First-principles data

| Compound | Case | Functional | Remark | Result |
|---|---|---|---|---|
| SiH3SiH2 adsorbed on Rh(211) precovered with 3.7 Si per nm² | 1.07 nm² cell | RPBE//rev-vdW-DF2 | the same calculation in rev-vdW-DF2 missed its lab check on clean surfaces; a bond is so stretched that an adsorbate may be little more than its pieces; a pose with a barely broken bond is lower; an adsorbed state may be short-lived | formation energy ΔEf with respect to gaseous SiH4 and H2 -1.61 eV |
| adsorbed HCO on Ru(0001) with preadsorbed CH3 at 5.9 per nm² | 1.02 nm² cell | optB88-vdW//rev-vdW-DF2 | the same calculation in rev-vdW-DF2 missed its lab check on clean surfaces; an adsorbed state may be short-lived | formation energy E_f with respect to gaseous CH4, H2O and H2 1.00 eV; adsorption energy difference from the bare surface (positive if weaker) -0.13 eV |